DFT results

According to LDA, CuBr-IV [P4/nmm] has a theoretical band-gap energy of 0.83 eV. Experimentally, CuBr (γ, cubic, F-43m) has a band gap of 3.08 eV (direct, at low temperature).

According to r2SCAN+D3(BJ), a nanosheet of WSeTe (+1% biaxial strain in its plane) has a theoretical band-gap energy of 1.36 eV.

According to PBE, anatase TiO$_2$ [I4$_1$/amd] has a theoretical band-gap energy of 2.06 eV. As measured, it has a band gap of 3.2 eV (anatase, bulk value).

According to AM05, ZrC [R-3m] has a theoretical band-gap energy of 0.00 eV.

According to rVV10, orthorhombic Ge$_5$Sn$_7$ [Pmm2] has a theoretical band-gap energy of 0.00 eV.

According to HSE06, coesite (SiO$_2$) [C2/c] has a theoretical band-gap energy of 7.63 eV. As measured, SiO2 (hexagonal, P3121) has a band gap of 8.9 eV (direct).

According to PBEsol, hexagonal MnCo [P-6m2] (-3% uniaxial strain along [0001]) has a theoretical band-gap energy of 0.00 eV.

At the HSEsol level, trigonal Ge$_2$SbAlTe$_5$ [P3m1] shows a theoretical band-gap energy of 0.29 eV.